Calculated properties

Q: What does HSE06 give for Cl8 Fr2 Mn3 (C2/m, no. 12)?
A: The maximum absolute local magnetic moment on Mn (atomic-sphere integration) is 4.50 μB.

Q: What does HSE06 give for Br6 Li1 Ti1 Tl2 (C2/m, no. 12)?
A: The maximum absolute local magnetic moment on Ti (atomic-sphere integration) is 0.86 μB.

Q: What does HSE06 give for Cu3 Se4 W1 (P-43m, no. 215)?
A: The maximum absolute local magnetic moment on W (atomic-sphere integration) is 0.55 μB.

Q: What does HSE06 give for Fe1 La2 O7 Sb1 (Imma, no. 74)?
A: The maximum absolute local magnetic moment on Fe (atomic-sphere integration) is 4.09 μB.